We ran r²SCAN on a substitutional Bi impurity at the Si site in alpha-silicon nitride (P31c, trigonal) (Wyckoff 6c, CN = 4 (N), d_avg = 1.74 Å) and found that its on-site magnetic moment of Bi in the -4 charge state, integrated over the PAW sphere is 0.31 μ_B.